DFT results

formula  space group  system  method  remark  result  observed
In$_{7}$Pd$_{3}$  No. 229  T = 300 K  r2SCAN meta-GGA  -  third- to second-order force ratio F$_{3}$/F$_{2}$ in percent at classical thermal displacements 24; percent 4-phonon contribution to τ⁻¹ of heat-carrying phonons 7; percentage of κ$_{lat}$ carried by phonon coherences 11  -
ordered Ba$_{3}$As$_{0.5}$P$_{1.5}$  No. 146  -  HSE06 + SOC  -  undoped a-axis Seebeck coefficient at 900 K -639 μV K⁻¹; thermopower S (undoped, c direction, 900 K) -691 μV K⁻¹  -
Ag2HgGeS4  Pc  -  r2SCAN meta-GGA  -  averaged Ag self-IFC 43 N/m; averaged Hg self-IFC 64 N/m; averaged Ge self-IFC 238 N/m; averaged S self-IFC 131 N/m  -
ULu$_{6}$O$_{12}$  No. 148  T = 300 K  r2SCAN meta-GGA  -  frequency at which the normalised accumulated lattice thermal conductivity for 100 nm crystallites reaches 50% 57 1/cm; frequency at which the normalised accumulated lattice thermal conductivity for 100 nm crystallites reaches 90% 225 1/cm  -
RuMg$_{7}$Y$_{3}$  No. 194  -  r2SCAN meta-GGA  -  largest phonon frequency in the Brillouin zone 325 1/cm; mean phonon frequency 159 1/cm; Debye characteristic temperature from the first moment of the phonon spectrum 306 K; widest phononic band gap 0 1/cm; zero-point energy 29.6 meV atom⁻¹; specific isochoric heat capacity c$_{v}$ at T = 298 K 0.483 J g⁻¹ K⁻¹  -
Ta$_{3}$Bi$_{7}$O$_{18}$  No. 1  valence-band holes  r2SCAN + SOC  The holes are so heavy that they may hop rather than move in bands, which the calculation assumes  Seebeck coefficient at 300 K and a carrier concentration of 1e+18 cm⁻³ 666 μV K⁻¹; Seebeck coefficient at 300 K and a carrier concentration of 1e+19 cm⁻³ 467 μV K⁻¹; Seebeck coefficient at 300 K and a carrier concentration of 1e+20 cm⁻³ 266 μV K⁻¹; Seebeck coefficient at 300 K and a carrier concentration of 1e+21 cm⁻³ 52 μV K⁻¹  -
α-Ta$_{5}$Si$_{3}$  -  -  PBEsol + SOC  -  temperature coefficient of resistivity at 300 K 0.37 % per K; 77 K resistivity 15 μΩ cm; resistivity of a 8 nm nanowire along the most favorable of the three axes at 300 K 96 μΩ cm; current-weighted carrier mean free path ℓ (300 K) 4.2 nm; Drude scattering time τ at 300 K 12 fs; electronic thermal conductivity κ$_{e}$ at 300 K estimated using the Wiedemann-Franz law 7.5 W/(m·K)  -
CdBeTe2  Pmn21  -  r2SCAN and r2SCAN+rVV10  -  largest ω$_{LO}$ among the polar modes 470 1/cm  -
TiSnO3  P21/m  holes  HSE06 + SOC  -  Seebeck coefficient at 300 K and a carrier concentration of 1e+18 cm⁻³ 577 μV K⁻¹; Seebeck coefficient at 300 K and a carrier concentration of 1e+19 cm⁻³ 379 μV K⁻¹; Seebeck coefficient at 300 K and a carrier concentration of 1e+20 cm⁻³ 188 μV K⁻¹; Seebeck coefficient at 300 K and a carrier concentration of 1e+21 cm⁻³ 51 μV K⁻¹  -
monoclinic Mo$_{2}$HfO$_{8}$  No. 15  -  r2SCAN meta-GGA  -  orientation-averaged linear CTE (100 K) 2.7 ppm/K; orientation-averaged linear CTE (200 K) 5.0 ppm/K; orientation-averaged linear CTE (300 K) 6.2 ppm/K; orientation-averaged linear CTE (400 K) 6.8 ppm/K; orientation-averaged linear CTE (500 K) 7.2 ppm/K; orientation-averaged linear CTE (700 K) 7.5 ppm/K  Mo2HfO8 (trigonal, P-31c): linear thermal expansion coefficient 90.1 10⁻⁶/K (along c, 298 to 473 K)
Pt$_{2}$LaB  No. 180  -  PBEsol + SOC  -  Drude plasma energy 2.5 eV; ⟨v_F²⟩^(1/2) 0.37 ×10⁶ m/s; electron–phonon coupling-weighted log-average phonon energy ħω_log 11 meV; ħω̄_2 24 meV; λ⟨ω²⟩ 190 meV²; λ-weighted median phonon energy 10 meV  -
ZrHf$_{2}$N$_{2}$  No. 166  -  r2SCAN meta-GGA  -  square root of the c-axis mean-square displacement (MSD) of Hf at 298 K 0.054 Å; rms thermal displacement of Hf atoms normal to the c axis at 298 K 0.053 Å; square root of the c-axis mean-square displacement (MSD) of Zr at 298 K 0.054 Å; rms thermal displacement of Zr atoms normal to the c axis at 298 K 0.051 Å; square root of the c-axis mean-square displacement (MSD) of N at 298 K 0.063 Å; rms thermal displacement of N atoms normal to the c axis at 298 K 0.061 Å  -